With a constant relaxation time in r²SCAN with spin-orbit coupling, we obtain for Tl2CdSnTe4 (space group I-42m) (temperature: 300, doping: 20) a CRTA Seebeck coefficient α at an n-type carrier density of 10²⁰ cm⁻³ and 300 K of -102 uV/K and a Seebeck coefficient at room temperature and a hole concentration of 10²⁰ cm⁻³ in the constant relaxation time approximation of 69 uV/K.

Calculations on tetragonal SnCuNaSe2 (space group P4/nmm, no. 129) (temperature: 300, doping: 20) with a constant relaxation time in r²SCAN with spin-orbit coupling yield a CRTA Seebeck coefficient α at an n-type carrier density of 10²⁰ cm⁻³ and 300 K of -84 uV/K and a Seebeck coefficient at room temperature and a hole concentration of 10²⁰ cm⁻³ in the constant relaxation time approximation of 218 uV/K.